Within PBEsol, the monoclinic Mn2Pd6Ag(100) surface in C2/m, monoclinic (8.2 Å film) (remark: not the ground state) is found to have an E_vac − EF of 4.5 eV.
Within r²SCAN, the hexagonal MgAlB4(11-20) surface in P6/mmm, hexagonal (7.6 Å film) is found to have an E_vac − EF of 4.7 eV.
the monoclinic Hf2CoNi6(001) surface in C2/m, monoclinic (17.8 Å film) was studied in optPBE-vdW (remark: doubtful), where its E_vac − EF equals 5.0 eV.
A (10-10) film of Sc3As2S (about 10 Å thick ({211} on the underlying cubic axes)) was studied in PBEsol, where its E_vac − EF equals 3.8 eV.
Within SG4, the rhombohedral Pt2Au3(10-11) surface in R-3m, rhombohedral (9.8 Å film) is found to have an E_vac − EF of 5.3 eV.
Within r²SCAN, a slab cut parallel to the (001) plane of Rh4Pd (about 14 Å thick ({110} on the underlying cubic axes), with Ir for the outermost Rh) is found to have an E_vac − EF of 5.2 eV.
Within PBEsol, the tetragonal MgPt2Al(110) surface in P4/mmm, tetragonal (4.1 Å film) is found to have an E_vac − EF of 4.5 eV.
The (100) surface of TaNbC2 in P4/nmm (7.9 Å film) was studied in r2SCAN+SOC, where its E_vac − EF equals 3.9 eV.
A slab cut parallel to the (001) plane of Ag8Cu (about 11 Å thick ({311} on the underlying cubic axes), with Hg for the outermost Ag) was studied in r²SCAN (remark: doubtful), where its E_vac − EF equals 4.3 eV.
the tetragonal MgSc2Pt2(100) surface in P4/mbm, tetragonal (11.2 Å film) was studied in LDA, where its E_vac − EF equals 3.2 eV.
Within r²SCAN, the monoclinic Pt4Cu3Al(100) surface in C2/m, monoclinic (5.9 Å film) is found to have an E_vac − EF of 5.1 eV.
the orthorhombic TiMoSi(001) surface in Pnma, orthorhombic (8.0 Å film) was studied in r2SCAN+D3(BJ)-ATM, where its E_vac − EF equals 4.5 eV.
the orthorhombic TiCuB(001) surface in Cmcm, orthorhombic (6.0 Å film) was studied in PBEsol, where its E_vac − EF equals 4.2 eV.
Within r²SCAN, the (10-10) surface of Y2CuAl3 in P63/mmc (4.8 Å film) is found to have an E_vac − EF of 3.1 eV.
the orthorhombic RuB2(110) surface (9.7 Å film) was studied in r²SCAN, where its E_vac − EF equals 5.3 eV.
The (0001) surface of hcp Sn in P63/mmc (10.7 Å film) was studied in HSE06, where its E_vac − EF equals 4.2 eV. As measured, Sn (white tin, I41/amd) has a work function of 4.4 eV.
Within HSE06, the (100) surface of ThAu2Si2 in I4/mmm (6.5 Å film) is found to have an E_vac − EF of 4.4 eV.
the tetragonal MoCuAl4(101) surface in P4/mmm, tetragonal (13.5 Å film) was studied in r²SCAN (remark: doubtful: the cells may differ in a second way, such as a distortion that only some of them made, so their differences needn't come from the stated change), where its E_vac − EF equals 4.2 eV.
the hexagonal Y2MnGa3(10-10) surface in P63/mmc, hexagonal (14.3 Å film) was studied in HSE06, where its E_vac − EF equals 3.1 eV.
Within PBEsol, the trigonal MgY2Rh3(10-10) surface in P-3m1, trigonal (12.1 Å film) is found to have an E_vac − EF of 3.6 eV.
the orthorhombic ZrRuIn(110) surface in Cmcm, orthorhombic (8.1 Å film) was studied in r2SCAN+SOC, where its E_vac − EF equals 3.3 eV.
Within PBEsol, the cubic Y2ZnIn(110) surface in Fm-3m, cubic (5.1 Å film) is found to have an E_vac − EF of 3.5 eV.
Within r²SCAN, the monoclinic CrFe5Ni6(100) surface in C2/m, monoclinic (6.1 Å film) (remark: doubtful) is found to have an E_vac − EF of 4.9 eV.
the orthorhombic BaSr2Pd2(100) surface in Cmc21, orthorhombic (4.5 Å film) was studied in r²SCAN, where its E_vac − EF equals 2.1 eV.